First-principles data

rhombohedral MoAgCl₆ (R3̄) by DFT-r2SCAN → D(E) averaged from about 0.2 eV below to about 0.2 eV above EF 0.520 states/eV per atom, spin polarization near the Fermi level 100 %, largest atomic spin magnetic moment 0.891 μB